* second transition state in the aqueous cleavage of the Ti-N bond of Ti(OH)3-NHTi(OH)3 (a cluster model of the oxidised surface of a nitride of Ti) by HF2⁻, 3 further explicit waters, etchant at 1 mol/L, a path on which the metal first binds the new group; at this point: Ti-F forms: ωB97M-V/SMD//B3LYP-D4 Ti-N Wiberg bond order (bond to the leaving group) 0.40, Wiberg index for the partially formed Ti-F bond 0.06
* second transition state in the aqueous cleavage of the Ti-N bond of Ti(OH)3-NH2 (a cluster model of the oxidised surface of a nitride of Ti) by HO2⁻ (keeping its O-O bond), 3 further explicit waters, etchant at 1 mol/L, a path on which the metal first binds the new group; at this point: Ti-N breaks: ωB97M-V/SMD//B3LYP-D4 Ti-N Wiberg bond order (bond to the leaving group) 0.05